Computed values

Formula  Symmetry  Case  measured  Functional  Result
β-tin Si (110) surface  -  film 6.7 angstroms in thickness  Si (Fd-3m): surface energy = 1.81 J/m² (single crystal, (110) face, double cantilever beam)  PET-OMat-S (machine-learned potential)  surface energy 1.08 J/m2
ordered W0.5Mo0.5Se2  P-6m2  neutral Se_W, 24-atom host supercell, chemical potentials taken from the elemental phases  -  PBE+D3(BJ)  defect formation energy 4.83 eV
InC  Fm-3m  neutral B_i, indium-rich, 32 atoms/cell  -  DFT-PBEsol  defect formation energy -0.24 eV
TaNb5C6  P-6  neutral Nb vacancy (site 1 of 4), 36-atom cell, from the pure elements  -  PET-MAD-S 1.6 (machine-learned potential)  defect formation energy 4.35 eV
CoRh  Pmmn  -  -  DFT (LDA)  bulk modulus 270 GPa
KSbO2 (001) surface  C2/c  film 9.2 angstroms in thickness  -  PBE+D3(BJ)  electron affinity 2.44 eV
ZrGeSi  F222  -  -  DFT-PBEsol  computed band gap 0.00 eV
SiO2  -  (001)-cut slab, thickness ~9 Å, Se replacing the outermost O atoms  -  HSEsol  computed smallest direct gap 3.549 eV